Cs₂ZnSnTe₄ [I-42m], temperature: 300, mass of: Cs, mass: 204.4 by Boltzmann equation in r²SCAN+rVV10, with Cs's mass set to 204.4 → share of the lattice thermal conductivity that is tunnelling between modes at 300 K by the Boltzmann equation in r2SCAN, with one element's mass changed 5.20 %, share of the heat-carrying phonons' scattering that is by four-phonon collisions at 300 K by the Boltzmann equation in r2SCAN, with one element's mass changed 10.9 %, free path beyond which half of the heat is carried at 300 K by the Boltzmann equation in r2SCAN, with one element's mass changed 12.9 nm, lattice thermal conductivity along a at 300 K by the Boltzmann equation in r2SCAN, with one element's mass changed 0.69 W/(m K), lattice thermal conductivity along b at 300 K by the Boltzmann equation in r2SCAN, with one element's mass changed 0.69 W/(m K), lattice thermal conductivity along c at 300 K by the Boltzmann equation in r2SCAN, with one element's mass changed 1.84 W/(m K)
PbPt₂S₃ [P4₁2₁2], temperature: 300, mass of: Pb, mass: 137.3 by Boltzmann equation in r²SCAN, with Pb's mass set to 137.3 → share of the lattice thermal conductivity that is tunnelling between modes at 300 K by the Boltzmann equation in r2SCAN, with one element's mass changed 5.53 %, share of the heat-carrying phonons' scattering that is by four-phonon collisions at 300 K by the Boltzmann equation in r2SCAN, with one element's mass changed 9.8 %, free path beyond which half of the heat is carried at 300 K by the Boltzmann equation in r2SCAN, with one element's mass changed 17.5 nm, lattice thermal conductivity along a at 300 K by the Boltzmann equation in r2SCAN, with one element's mass changed 3.07 W/(m K), lattice thermal conductivity along b at 300 K by the Boltzmann equation in r2SCAN, with one element's mass changed 3.07 W/(m K), lattice thermal conductivity along c at 300 K by the Boltzmann equation in r2SCAN, with one element's mass changed 1.88 W/(m K)
Cu2CoAlO4 [P-3m1], temperature: 300, mass of: Co, mass: 27.0 by Boltzmann equation in r²SCAN, with Co's mass set to 27 → share of the lattice thermal conductivity that is tunnelling between modes at 300 K by the Boltzmann equation in r2SCAN, with one element's mass changed 0.27 %, share of the heat-carrying phonons' scattering that is by four-phonon collisions at 300 K by the Boltzmann equation in r2SCAN, with one element's mass changed 7.9 %, free path beyond which half of the heat is carried at 300 K by the Boltzmann equation in r2SCAN, with one element's mass changed 86.5 nm, lattice thermal conductivity along a at 300 K by the Boltzmann equation in r2SCAN, with one element's mass changed 72.51 W/(m K), lattice thermal conductivity along b at 300 K by the Boltzmann equation in r2SCAN, with one element's mass changed 72.51 W/(m K), lattice thermal conductivity along c at 300 K by the Boltzmann equation in r2SCAN, with one element's mass changed 85.15 W/(m K)
hafnium germanate [Cmmm], temperature: 300, mass of: Ge, mass: 118.7 by Boltzmann equation in r²SCAN, with Ge's mass set to 118.7 → share of the lattice thermal conductivity that is tunnelling between modes at 300 K by the Boltzmann equation in r2SCAN, with one element's mass changed 1.34 %, share of the heat-carrying phonons' scattering that is by four-phonon collisions at 300 K by the Boltzmann equation in r2SCAN, with one element's mass changed 4.5 %, free path beyond which half of the heat is carried at 300 K by the Boltzmann equation in r2SCAN, with one element's mass changed 44.6 nm, lattice thermal conductivity along a at 300 K by the Boltzmann equation in r2SCAN, with one element's mass changed 15.55 W/(m K), lattice thermal conductivity along b at 300 K by the Boltzmann equation in r2SCAN, with one element's mass changed 20.24 W/(m K), lattice thermal conductivity along c at 300 K by the Boltzmann equation in r2SCAN, with one element's mass changed 23.01 W/(m K)